First-principles data

Calculations on Mo2SSe3 (P21/m) with vdW-DF yield a theoretical lowest direct band-gap energy E$_{dir}$ of 1.228 eV.